Calculated properties

Compound & System & Functional & Remark & Result \\
\hline
reaction of BBr3 with H2O2 to form BBr2OOH and HBr in the gas phase & - & CCSD(T)//ωB97X-D3(BJ) & the same calculation in ωB97M-V missed its lab check on activation energies; its basis overbinds saddles with such heavy atoms, so the barrier is probably too low & enthalpic barrier at 298 K from infinitely separated reactants along the singlet reaction path 41.0 kJ/mol \\
reaction of Al(CH3)2Cl with CH3SH to form Al(CH3S)(CH3)Cl and CH4 in the gas phase & - & PW6B95-D3(BJ)//ωB97X-D3(BJ) & the same calculation in ωB97M-V missed its lab check on activation energies & enthalpic barrier at 298 K from infinitely separated reactants along the singlet reaction path 12.9 kJ/mol \\
gas-phase protolysis MoCp2Cl2 + HCl → MoCpCl3 + CpH & - & PBE0-D3(BJ)//ωB97X-D3(BJ) & the same calculation in ωB97M-V missed its lab check on activation energies; spin-contaminated; part of the path wasn't followed, so the barrier may be higher & enthalpic barrier at 298 K from infinitely separated reactants along the singlet reaction path 113.7 kJ/mol \\
reaction of Ru(OH)F4 with H2O to form Ru(OH)2F3 and HF in the gas phase & - & r2SCAN-D4//ωB97X-D3(BJ) & the same calculation in ωB97M-V missed its lab check on activation energies; the saddle lies below the separated products; spin-contaminated & enthalpy barrier at 298 K with respect to the free reactants on the doublet potential energy surface -1.5 kJ/mol \\
reaction of Al(CH3)2Cl with HBr to form Al(CH3)2Br and HCl in the gas phase & - & PBE0-D3(BJ)//ωB97X-D3(BJ) & the same calculation in ωB97M-V missed its lab check on activation energies; the saddle lies below the separated products & enthalpic barrier at 298 K from infinitely separated reactants along the singlet reaction path -28.5 kJ/mol \\
the gas-phase protolysis Rh(CH2CHCH2)(CO)2 + CH3CH2OH → Rh(CH3CH2O)(CO)2 + CH3CHCH2 & - & PW6B95-D3(BJ)//ωB97X-D3(BJ) & the same calculation in ωB97M-V missed its lab check on activation energies; the saddle lies below the separated products & enthalpic barrier at 298 K from infinitely separated reactants along the singlet reaction path 59.1 kJ/mol \\
the gas-phase abstraction Ir(Me-amd)(CO)2 + NH2 → Ir(CH3NC(CH3)NCH2)(CO)2 + NH3 & Me-amd: N,N'-dimethylacetamidinate & r2SCAN-D4//ωB97X-D3(BJ) & the same calculation in ωB97M-V missed its lab check on activation energies & enthalpy barrier at 298 K with respect to the free reactants on the doublet potential energy surface -43.7 kJ/mol \\
gas-phase oxidative addition Rh(EtCp) + HI → RhH(EtCp)I & - & r2SCAN-D4//ωB97X-D3(BJ) & the same calculation in ωB97M-V missed its lab check on activation energies & ΔH‡ (298 K, triplet path, vs. separated reactants) -86.7 kJ/mol \\
gas-phase ligand exchange TaH3Cp2 + SiH3N(CH3)2 → TaH2(N(CH3)2)Cp2 + SiH4 & - & ωB97M-V//ωB97X-D3(BJ) & not checked against measurements & enthalpic barrier at 298 K from infinitely separated reactants along the singlet reaction path 129.8 kJ/mol \\
homogeneous gas reaction in which MoO2Cl2 and Ga(CH3)3 swap ligands to yield MoO2(CH3)Cl and Ga(CH3)2Cl & - & ωB97M-V//ωB97X-D3(BJ) & not checked against measurements & enthalpic barrier at 298 K from infinitely separated reactants along the singlet reaction path -1.2 kJ/mol \\
gas-phase reaction Hf(CH3)2Cp2 + Si(OH)3(Si(OH)3) → Hf(Si(OH)3)(CH3)2Cp + Si(OH)3(cyclo[CHCHCHCHCH]) & second reactant: a molecular model of an oxygen vacancy, which is an Si-Si bond; surface modeled: silica & PW6B95-D3(BJ)//ωB97X-D3(BJ) & not checked against measurements; the saddle lies below the separated products; another of the model's groups binds in the highest saddle, which may lie too low; part of the path wasn't followed, so the barrier may be higher; a far lower saddle may exist & enthalpic barrier at 298 K from infinitely separated reactants along the singlet reaction path 123.2 kJ/mol \\
homogeneous gas reaction in which SiHF3 and SiH4 swap ligands to yield SiH2F2 and SiH3F & - & ωB97M-V//ωB97X-D3(BJ) & not checked against measurements & enthalpic barrier at 298 K from infinitely separated reactants along the singlet reaction path 172.7 kJ/mol \\
homogeneous gas reaction in which TaH(CH3)3Cl and SiH4 swap ligands to yield TaH2(CH3)3 and SiH3Cl & - & CCSD(T)//ωB97X-D3(BJ) & not checked against measurements; the saddle lies below the separated products; its basis overbinds saddles with such heavy atoms, so the barrier is probably too low & enthalpic barrier at 298 K from infinitely separated reactants along the singlet reaction path 87.2 kJ/mol \\
gas-phase abstraction from Si(CH3)4 by atomic chlorine to form Si(CH2)(CH3)3 and HCl & - & PBE0-D3(BJ)//ωB97X-D3(BJ) & the same calculation in ωB97M-V missed its lab check on activation energies; the saddle lies below the separated products & enthalpy barrier at 298 K with respect to the free reactants on the doublet potential energy surface -35.2 kJ/mol \\
homogeneous gas-phase silylation step SiH2I2 + Si2Cl6 → SiHI2SiCl3 + SiHCl3 & - & PBE0-D3(BJ)//ωB97X-D3(BJ) & not checked against measurements & enthalpic barrier at 298 K from infinitely separated reactants along the singlet reaction path 243.7 kJ/mol \\
the gas-phase protolysis SiCl3OH + H2O → SiCl2(OH)2 + HCl & - & PW6B95-D3(BJ)//ωB97X-D3(BJ) & the same calculation in ωB97M-V missed its lab check on activation energies; part of the path wasn't followed, so the barrier may be higher & enthalpic barrier at 298 K from infinitely separated reactants along the singlet reaction path 64.4 kJ/mol \\
reaction of NbCl5 with HBr to form NbBrCl4 and HCl in the gas phase & - & CCSD(T)//ωB97X-D3(BJ) & the same calculation in ωB97M-V missed its lab check on activation energies; its basis overbinds saddles with such heavy atoms, so the barrier is probably too low & enthalpic barrier at 298 K from infinitely separated reactants along the singlet reaction path 16.8 kJ/mol \\
homogeneous gas reaction MoOCl3 + HI → Mo(OH)Cl3I (addition route) & - & r2SCAN-D4//ωB97X-D3(BJ) & not checked against measurements & enthalpy barrier at 298 K with respect to the free reactants on the doublet potential energy surface 31.7 kJ/mol \\
gas-phase protolysis Cu(acac)2 + (CH3)2NNH2 → Cu(CH3N(CH3)NH)(acac) + Hacac & Hacac: acetylacetone (enol), acac: acetylacetonate & PBE0-D3(BJ)//ωB97X-D3(BJ) & the same calculation in ωB97M-V missed its lab check on activation energies; the saddle lies below the separated products & enthalpy barrier at 298 K with respect to the free reactants on the doublet potential energy surface 34.4 kJ/mol \\
gas-phase reaction MoH2Cp2 + SiH(NH2)3 → MoH3Cp + Si(NH2)3(cyclo[CHCHCHCHCH]) & second reactant: a molecular model of a hydride on nitride; surface modeled: silicon nitride & ωB97M-V//ωB97X-D3(BJ) & not checked against measurements; the saddle lies below the separated products; another of the model's groups binds in the highest saddle, which may lie too low & ΔH‡ (298 K, triplet path, vs. separated reactants) 264.6 kJ/mol \\
formation of Pt(SiF2CH3)(CH3)(CO)2 from Pt(CH3)2(CO)2 and SiF2 via gas-phase insertion & - & ωB97M-V//ωB97X-D3(BJ) & this method missed its lab check on activation energies & enthalpic barrier at 298 K from infinitely separated reactants along the singlet reaction path 12.4 kJ/mol \\
protolysis of Rh(C4H6)Cp with CH3CH2OH in the gas phase, yielding Rh(CH2CHCHCH2)(CH3CH2O) + CpH & - & r2SCAN-D4//ωB97X-D3(BJ) & the same calculation in ωB97M-V missed its lab check on activation energies; the saddle lies below the separated products & enthalpic barrier at 298 K from infinitely separated reactants along the singlet reaction path 104.4 kJ/mol \\
reaction of GeH4 with CH3CH2OH to form GeH3OCH2CH3 and H2 in the gas phase & - & PW6B95-D3(BJ)//ωB97X-D3(BJ) & the same calculation in ωB97M-V missed its lab check on activation energies & enthalpic barrier at 298 K from infinitely separated reactants along the singlet reaction path 174.4 kJ/mol \\
the gas-phase ligand exchange WH2Cl3 + SiH4 → WH3Cl2 + SiH3Cl & - & PBE0-D3(BJ)//ωB97X-D3(BJ) & not checked against measurements; a structure keeps a stray imaginary mode; strong spin-orbit coupling is left out & enthalpy barrier at 298 K with respect to the free reactants on the doublet potential energy surface 45.0 kJ/mol \\